Calculated properties

formula	symmetry	system	theory	remark	result
MnP-type palladium monogermanide	-	+1.2% shear, axes [100] and [001]	PBE	-	electronic DOS in a window of about ±0.2 eV centered on the Fermi energy 0.260 states/eV per atom; energy relative to the unstrained structure 0.577 meV per atom; τ 0.917 GPa
ScSbSeTe2	R3m	ε_biax = -2% in the (0001) plane	r2SCAN+rVV10	doubtful	electronic DOS in a window of about ±0.2 eV centered on the Fermi energy 0.016 states/eV per atom
Zr2WTiSi4	Pm	uniaxial [100] strain of -1.6%	RPBE	-	electronic DOS in a window of about ±0.2 eV centered on the Fermi energy 0.552 states/eV per atom
GeScInSe4	I-4m2	uniaxial [001] strain of -2%	optB88-vdW	-	electronic DOS in a window of about ±0.2 eV centered on the Fermi energy 0.204 states/eV per atom